unsupported r-HfO<sub>2</sub>(111) film (R3, 5 cation layers), indexed on a 5.1 × 5.1 × 5.1 Å cell, with 2 × (O replaced by NH) on each face per 44 Å² cell, faces named by its polarization as cut; PBEsol on r2SCAN+rVV10 geometries (remark: not checked against measurements); energy of the crystal that it was cut from relative to the bulk monoclinic (P21/c) phase 192.5 meV per cation
polar o-phase (Pca21) ZrO<sub>2</sub> (001) film with 2 layers of metal ions and vacuum on both sides, polar axis c, with 2 H2O taken up on each face per 27 Å² cell; LDA on r2SCAN+rVV10 geometries (remark: not checked against measurements); energy of the crystal that it was cut from relative to the bulk monoclinic (P21/c) phase 40.1 meV per cation
isolated slab with 8 metal-atom layers built from bulk P42/nmc Hf<sub>0.5</sub>Zr<sub>0.5</sub>O<sub>2</sub> in the (112) orientation, indexed on a 3.6 × 3.6 × 5.2 Å cell, Hf and Zr in alternate planes, with 1 NH3 taken up on each face per 37 Å² cell; one-shot HSE06 on r2SCAN+rVV10 orbitals and geometries (remark: not checked against measurements); energy of the crystal that it was cut from relative to the bulk monoclinic (P21/c) phase 125.9 meV per cation